DFT results

lithium fluoride (0 0 1), 17.6 Å slab
functional: MS2
electron affinity χ: 0.6 eV
experiment: LiF (Fm-3m): electron affinity = 1 eV (nanostructure, 15 nm nanocrystalline film on Si(001), not epitaxial, (e)

W3Ge2Si4 [Fmm2]
functional: PET-OMat-S (machine-learned potential)
lowest zone-center optical phonon frequency (negative if imaginary): 115.2 1/cm